r2SCAN predicts that PtNiAl2 in P4/mmm has a density of states within about 0.2 eV of the Fermi level of 0.363 states/eV per atom and a mean Fermi velocity of 7.937 10⁵ m/s.
PBEsol predicts that Ni6GaAl in P4/mmm (-3% isotropic strain within the (001) plane) has a density of states within about 0.2 eV of the Fermi level of 0.967 states/eV per atom, a spin polarisation near the Fermi level of -31.74 %, a largest spin moment on one atom of 0.188 μB, an energy relative to the unstrained cell of 16.07 meV/atom and a mean in-plane stress, positive in tension of -8.128 GPa.
rigid-ion Morse (force field) predicts that Mg2TiSiO6 in R3 (+2.4% uniaxial strain along [11-20], other dimensions held) has an energy relative to the unstrained cell of 6.213 meV/atom and a uniaxial stress, positive in tension of 8.391 GPa.
r2SCAN+rVV10 predicts that BeLa2Sb2Se in P-6m2 has a formation energy of -0.84 eV/atom.
PBE0@PBE predicts that WO3 in P-42_1m has a theoretical smallest direct gap of 3.385 eV. In experiments on WO3 (P21/c), the smallest direct gap is 3.5 eV (direct optical gap, photoelectrochemical).
PBE+U predicts that NaMnZrF7 in Cmcm has a net magnetic moment of 0.50 μB/atom.
HSE06@PBE predicts that Ge4SSe3 in Pm (at 6 GPa) has a theoretical smallest direct gap of 1.197 eV.
GW (G0W0@PBE) gives Na3As-type Na3Sb a theoretical band gap of 1.04 eV. Experimentally, Na3Sb (P63/mmc) has a band gap of 1.1 eV (hexagonal, n-type photocathode).
PBE predicts that CaCu2O2 in I41/amd (+1% biaxial strain in the (001) plane) has a lattice constant a of 5.391 Å, a lattice constant c of 9.442 Å, a density of 4.820 g/cm³, a mean distance to the nearest neighbour of 1.938 Å, a shortest distance from Cu to its first shell of neighbours of 1.857 Å and a longest distance from Cu to its first shell of neighbours of 1.857 Å.
SevenNet-0 (machine-learned potential) gives In2AlP2As in P3m1 a bulk modulus of 59 GPa.
r2SCAN gives In2SbAs in P-4m2 a volume of 31.8 Å³/atom.
PET-MAD-S 1.6 (machine-learned potential) predicts that ZrMoGeSi3 in Amm2 has a lowest optical phonon at the zone centre (negative if imaginary) of 125.5 cm⁻¹.